Formula	Symmetry	System	Functional	Remark	Result
Ag3In3SnSb	Pmm2, #25	ε_[010] = +1.2%, uniaxial	DFT-PBEsol	doubtful	energy relative to the unstrained cell 0.676 meV/atom
MoWO6	P4mm	+0.75% biaxial strain in the (001) plane	PET-MAD-S 1.6 (machine-learned potential)	-	energy relative to the unstrained cell 1.803 meV/atom; mean in-plane stress, positive in tension 2.739 GPa
InGaAlP3	Cm	+0.5% uniaxial strain along [010]	PET-MAD-S 1.6 (machine-learned potential)	-	energy relative to the unstrained cell 0.170 meV/atom; uniaxial stress, positive in tension 0.513 GPa
HfSnCl8	P2	-1.5% uniaxial strain along [100]	PBE+D3(BJ)	-	energy relative to the unstrained cell 0.823 meV/atom; uniaxial stress, positive in tension -0.489 GPa